First-principles data

Task: estimate the GFN1-xTB (tight binding) result for spinel titanium disulfide (pressurized to 2 GPa).
Answer: lowest optical phonon at the zone centre (negative if imaginary) 43.73 cm⁻¹

Task: estimate the PBE result for TiTa2Nb2N5 (C2/m).
Answer: formation energy -1.14 eV/atom

Q: What does PBE give for hcp Cu (P63/mmc) (+3% uniaxial strain along [11-20])?
A: The density of states within about 0.2 eV of the Fermi level is 0.331 states/eV per atom, the mean Fermi velocity is 9.639 10⁵ m/s, the energy relative to the unstrained cell is 3.671 meV/atom and the uniaxial stress, positive in tension is 3.361 GPa.

Task: estimate the HSE06@PBE result for PtZnO2 (P4/nmm) (-0.75% biaxial strain in the (001) plane).
Answer: calculated smallest direct gap 2.243 eV

Task: estimate the CHGNet 0.3.0 (machine-learned potential) result for TaW (Cmmm) (-1.2% biaxial strain in the (100) plane).
Answer: volume 17.0 Å³/atom

Q: What does MACE-MPA-0 (machine-learned potential) give for tetragonal Sr₂HfTaO₆ (P4/mmm)?
A: The elastic constant C44 is 60.07 GPa, the Poisson's ratio (Hill average) is 0.294, the longitudinal speed of sound in a polycrystal is 5.941 km/s, the transverse speed of sound in a polycrystal is 3.211 km/s and the elastic Debye temperature is 445.0 K.

Q: What does PBE give for orthorhombic PtNiSi₂ (Pmn2₁) (+1.6% biaxial strain in (100), no Poisson relaxation)?
A: The mean distance to the nearest neighbour is 2.386 Å, the shortest distance from Ni to its first shell of neighbours is 2.391 Å and the longest distance from Ni to its first shell of neighbours is 2.879 Å.

Task: estimate the LDA result for SnGeSeTe (R3m).
Answer: bulk modulus 46 GPa

Task: estimate the PBEsol result for a freestanding sheet of thallium gallium telluride (-1.5% in-plane uniaxial strain perpendicular to the shortest lattice vector) (remark: doubtful).
Answer: electron affinity 4.10 eV

Q: What does rev-vdW-DF2 give for trigonal In₃Ga₅Se₆S₂ (P3m1)?
A: The formation energy is -0.55 eV/atom.

Q: What does PBEsol give for trigonal In₂Ga₃AlP₆ (P3m1)?
A: The mean electron effective mass is 0.10 m_e.

Task: estimate the r2SCAN result for marcasite-type ruthenium diantimonide (+2% biaxial strain in (001), no Poisson relaxation).
Answer: lowest optical phonon at the zone centre (negative if imaginary) 90.10 cm⁻¹